Simulation summary

Compound	Case	Functional	Remark	Activation barrier from the separately adsorbed reactants [eV]
C₂H₅* + O* -> CH₃CH* + OH* on Ir (211)	-	RPBE//rev-vdW-DF2	-	1.47
reaction Mo(PhEt)* + O* → Mo* + cyclo[C(CH2CH3)(O)CHCHCHCHCH]* on Mo(321)	PhEt: ethylbenzene	optB88-vdW//rev-vdW-DF2	the same calculation in rev-vdW-DF2 missed its lab check; the saddle is only one stage's, and another may be higher; the barrier may be too low, as DFT didn't follow the whole path; DFT didn't follow the whole path	2.37
CH₂CHCHCH* + O* -> CH₂CHCCH* + OH* on Ru (101̄5)	-	r2SCAN+rVV10//rev-vdW-DF2	the same calculation in rev-vdW-DF2 missed its lab check	1.71
the reaction RhCp(CO)2* + O* → Rh(cyclo[CCHCHCHCH])(CO)2* + OH* on Rh(211)	-	RPBE//rev-vdW-DF2	a bond is so stretched that an adsorbate may be little more than its pieces; the barrier may be far too high, as the path may not begin at the reactant's lowest pose	2.03